Simulation summary

| crystal | space group | system | functional | remark | result | experiment |
|---|---|---|---|---|---|---|
| Mo2SiAs | #187 | - | DFT-r2SCAN | - | net magnetization 0.0 μ_B/atom | - |
| YIrTeS2 | #62 | - | DFT-r2SCAN | - | cell volume per atom 21 A^3/atom | - |
| YAlF6 | #148 | - | DFT-r2SCAN | - | formation energy -4.1 eV per atom | - |
| Cs2AgTaTe4 | #2 | - | r²SCAN+rVV10 | - | formation energy -0.8 eV per atom | - |
| NaZnP | P4/nmm | - | DFT-r2SCAN | - | net magnetization 0.0 μ_B/atom | - |
| Cs2MgTe2 | #36 | - | r²SCAN+rVV10 | - | cell volume per atom 44 A^3/atom | - |
| MgSn2O5 | #63 | - | DFT-r2SCAN | - | lattice thermal conductivity along the a axis at 300 K from the Boltzmann transport equation with r2SCAN 11.54 W/m-K; lattice contribution to the thermal conductivity along b at 300 K (Boltzmann transport, r2SCAN meta-GGA) 9.99 W/m-K; lattice thermal conductivity κ_L in the c direction at 300 K from the phonon BTE with the r2SCAN functional 11.99 W/m-K; phonon MFP at 50% of cumulative κ_L at 300 K from the Boltzmann transport equation with r2SCAN 99.6 nm; average lattice thermal conductivity κ_L at 300 K without isotope scattering (Boltzmann transport equation, r2SCAN) 11.29 W/m-K; four-phonon scattering rate of heat-carrying phonons normalized to their total rate at 300 K (Boltzmann equation, r2SCAN functional) 9.1 % | - |
| Hf2ZrO3N2 | #63 | wavelength: 248, thickness: 2000, diameter: 50, bias: 3, gap: HSE06, bands: semilocal | a photodiode's simulation (drift-diffusion, with HSE06's gap and AMSET on r²SCAN's bands) | - | photodiode f_3dB 3.96 GHz; QE (λ = 248 nm) 100 %; bandwidth × quantum efficiency 3.96 GHz; saturation current density J_sat 441.1 A/cm² | - |
| AgGa3 (221) surface | #221 | - | r²SCAN+rVV10 | - | γ_surf 0.6 J/m2 | - |
| C-type scandia | - | - | DFT-r2SCAN | - | formation energy -3.9 eV per atom | formation enthalpy = -1906 kJ/mol (C-type) |
| NiHf3S6 | #148 | - | Boltzmann transport at a constant relaxation time (r²SCAN's bands fitted to HSE06's, with spin-orbit coupling) | - | Seebeck coefficient at 300 K and a hole concentration of 10²⁰ cm⁻³ in the constant relaxation time approximation 69 uV/K; p-type power factor anisotropy at 300 K (best-axis peak over worst-axis value at the same doping) 1.8; complexity factor N_v*K* at an electron doping level of 10²⁰ cm⁻³ and T = 300 K 5.9; p-type Fermi surface complexity factor N_v*K* at 10²⁰ cm⁻³ and 300 K 11.0 | - |
| C14 Laves phase ScTc2 | #194 | - | DFT-PBEsol | - | logarithmic average phonon frequency ω_log 15.8 meV; defect-free London length λ_L 72 nm; ξ_0 (clean limit) 8 nm; superconducting gap variation over the Fermi surface 46 %; product λ⟨ω²⟩ of EPC constant and mean square phonon frequency 479 meV² | - |
| CaSc3V2Mo2C8 | #156 | - | DFT-PBEsol | - | calculated electronic band gap 0.0 eV | - |
| Si3C2S2 (001) surface | #137 | - | r²SCAN+D4 | - | γ_surf 0.1 J/m2 | - |
| CuGaGeSiP4 | I-4 | (102) surface | DFT-r2SCAN | - | γ_surf 1.0 J/m2 | - |
| Y2Au6Cd (100) surface | #71 | - | DFT-r2SCAN | - | vacuum work function 4.1 eV | - |
| ScNi2B2C | Cmcm | - | DFT-r2SCAN | - | theoretical density 5.32 g/cm³; energy relative to competing phases 121 meV/atom; E_coh per atom 5.97 eV per atom; D(E_F) 0.20 per eV per atom | - |
| Mo3Re2C4 | #160 | - | DFT-r2SCAN | - | rigidity modulus 250 GPa; modulus of elasticity in tension 614 GPa | - |
| Na3LiPd2H12 | #115 | - | DFT-HSE06 | - | calculated electronic band gap 3.6 eV | - |
| CsSmHgTe3 | #63 | - | DFT-HSE06 | without spin-orbit coupling | minimum vertical separation between the two lowest conduction bands near the CBM (HSE06, up to 5 eV) 0.45 eV; HSE06 mean effective mass m* of the heavier charge carrier 0.43 mₑ | - |
| chalcopyrite InGaP2 | - | - | DFT-HSE06 | - | calculated smallest valence-to-conduction band separation at the same k-point 1.96 eV; theoretical density 4.48 g/cm³; energy relative to competing phases 12 meV/atom | Ga0.5In0.5P (alloy, F-43m): band gap = 1.9 eV (298 K, direct, random alloy (disordered Ga/In)) |
| BaTa8O12 | #148 | - | DFT-r2SCAN | - | transport spin polarization (negative if minority spins dominate) 0.00 %; smallest principal plasma frequency 1.75 eV; largest plasma energy ħω_p along any direction 2.40 eV; product of bulk resistivity and electron mean free path 32.0 10⁻¹⁶ Ω m²; ρ × λ (best axis) 24.2 10⁻¹⁶ Ω m²; highest ρλ among the transport axes 38.3 10⁻¹⁶ Ω m² | - |
| Cs3CuO3 | #12 | - | r²SCAN+U | - | calculated smallest valence-to-conduction band separation at the same k-point 1.38 eV; calculated band gap including spin-orbit coupling 1.38 eV | - |
| Gd2Mn2Ni5Cu3 | #63 | - | DFT-PBEsol | - | lowest principal resistivity ρ_min at 300 K (phonon scattering only) 23.74 μΩ·cm; mean spin polarisation of the phonon-limited current -77 %; magnitude of the mean phonon-limited current spin polarization 77 %; maximum spin polarization of the phonon-limited current over all directions 83 % | - |
| SrWON2 | Pca21 | - | r²SCAN+rVV10 | - | cell volume per atom 13 A^3/atom | - |
| RaNbO3 | #221 | - | DFT-r2SCAN | - | rigidity modulus 101 GPa; modulus of elasticity in tension 256 GPa | - |
| calcium metavanadate | #12 | - | r²SCAN+U | - | high-frequency relative permittivity 4.68; lowest optical phonon frequency at Γ 140 cm⁻¹; max. Gamma-point phonon frequency (incl. LO/TO splitting) 980 cm⁻¹; lowest IR-active phonon frequency 140 cm⁻¹; birefringence in the static limit 2.27 | - |
| RhIr2 | #71 | - | time-dependent r²SCAN | - | energy loss at the strongest EEL peak by time-dependent density functional theory 34.2 eV | - |
| LiGa3As2Se2 | P-4m2 | (001) surface | r²SCAN+rVV10 | - | γ_surf 0.6 J/m2 | - |
| Mn11Ge9N20 | #82 | - | DFT-r2SCAN | - | net magnetization 0.1 μ_B/atom | - |
| Ir2Pt6Si3B | #8 | element: B | a learned potential, harmonic, on a structure that the potential relaxed and DFT didn't | - | frequency of the softest zone-centre optic mode with a machine-learning interatomic potential (negative when imaginary) 48 cm⁻¹; ML-potential frequency of the top Gamma-point phonon excluding the LO shift 577 cm⁻¹; lowest vibrational wavenumber among modes that double the unit cell (machine-learned force field, negative when imaginary) 26 cm⁻¹; wavenumber of the largest imaginary mode from a machine-learned force field (written as negative, 0 if absent) 0 cm⁻¹; highest phonon frequency from a machine-learned interatomic potential 621 cm⁻¹; average phonon frequency from a machine-learning interatomic potential 224 cm⁻¹ | - |
| MgPd2Sn | #225 | spin-orbit: if heavy | the bands' velocities (r²SCAN, with PBEsol's spin-orbit correction) | - | plasma frequency (r2SCAN, with any SOC correction) 7.53 eV | - |